DFT results

Formula  Method  Remark  Electron barrier [eV]  Hole barrier [eV]
hexagonal MgMoN<sub>2</sub>(0001) covered by cubic Al(111)  r²SCAN+rVV10 with HSE06 band edges  this method failed a lab check: a barrier's change between two metals on one substrate  1.47  -0.195